Computed values

According to one-shot HSE06 on r2SCAN+rVV10 orbitals and geometries, a freestanding HfO2 membrane with (110) faces and 8 cation layers, derived from the monoclinic P21/c polymorph (HCl coverage of 1 per 38 Å² on each side) (remark: not checked against measurements; sensitive to the arrangement of H) has an IP − IP_bare (each from the bulk valence band edge and averaged over both faces) of 1.99 eV.